First-principles data

DFT-LDA predicts that In5Br3I2 (space group C2/m) has an average electron effective mass of 0.19 m0. PBEsol+D3(BJ)+U predicts that MgZn3S2Te2 (space group C2) has an average electron effective mass of 0.14 m0. r²SCAN gives ScRbSbH (space group P3m1, no. 156) (remark: doubtful) an average electron effective mass of 1.85 m0. DFT-LDA gives GaAlIn2B2As6 (space group P1, no. 1) (remark: doubtful) an average electron effective mass of 0.31 m0. SCAN predicts that ScAsO3 (space group R3m, no. 160) has an average electron effective mass of 1.04 m0. DFT-LDA predicts that BeMgSe2 (space group I-42d, no. 122) has an average electron effective mass of 0.38 m0. TASK gives Ga2SSe2 (space group Imm2, no. 44) an average electron effective mass of 0.26 m0. r²SCAN-L gives Ag2CaBaTe2F2 (space group P4mm, no. 99) an average electron effective mass of 0.28 m0. HSE06+D3(BJ) gives In2Al4Se5S (space group Cm) an average electron effective mass of 0.47 m0. r²SCAN+D3(BJ) gives BeZn3S4 (space group P-4m2) an average electron effective mass of 0.26 m0. HSE gives Mg2Ge2PSb3 (space group C2, no. 5) an average electron effective mass of 0.11 m0. HLE17 predicts that SnAl2ZnO6 (space group R3, no. 146) has an average electron effective mass of 0.38 m0. r²SCAN+SOC gives RhSrNaF6 (space group P312, no. 149) (remark: doubtful) an average electron effective mass of 4.54 m0. TASK predicts that Hg3PbSe2Te2 (space group Cm, no. 8) has an average electron effective mass of 0.26 m0. DFT-LDA predicts that Zn2HgCdMg2Te6 (space group P2, no. 3) (remark: doubtful: the cell isn't fully relaxed) has an average electron effective mass of 0.06 m0. r²SCAN+D3(BJ) gives GaTaO4 (space group F-43m) an average electron effective mass of 0.74 m0. HISS predicts that HgAgCuI4 (space group I-4, no. 82) has an average electron effective mass of 0.32 m0. r²SCAN+SOC predicts that CuGePO (space group R3m, no. 160) has an average electron effective mass of 0.19 m0. GGA-PBEsol predicts that Al6GaAs7 (space group R3m, no. 160) (remark: doubtful) has an average electron effective mass of 0.32 m0. SCAN+rVV10 predicts that HHgCl3 (space group P-1, no. 2) has an average electron effective mass of 0.57 m0. MS1 gives VSc3O4Cl4 (space group Fmm2, no. 42) (remark: doubtful) an average electron effective mass of 4.47 m0. r²SCAN gives CdZn4Se4Te (space group Imm2) an average electron effective mass of 0.11 m0. HLE17 predicts that ZnHg2Mg2Se5 (space group R3m, no. 160) has an average electron effective mass of 0.12 m0. PBEsol+U predicts that LaKGe2O6 (space group Imm2, no. 44) has an average electron effective mass of 0.36 m0. HSE predicts that SnHg2SiP4 (space group I-4, no. 82) has an average electron effective mass of 0.08 m0. r²SCAN predicts that CdCaK2Sb2 (space group P-4m2, no. 115) has an average electron effective mass of 0.14 m0. HSE gives AlBiS3 (space group P21/m, no. 11) (remark: doubtful) an average electron effective mass of 0.34 m0. DFT-LDA predicts that MgCa2Te3 (space group P-3m1, no. 164) has an average electron effective mass of 0.38 m0. HSE gives FeAg2SiS4 (space group Fmm2, no. 42) an average electron effective mass of 0.32 m0. revTPSS gives Al5As4Sb (space group R3m, no. 160) an average electron effective mass of 0.31 m0. mTASK predicts that Al2La2Se3S (space group Pm, no. 6) has an average electron effective mass of 0.49 m0. LAK gives PtPdSrBaH8 (space group Cm, no. 8) an average electron effective mass of 0.36 m0.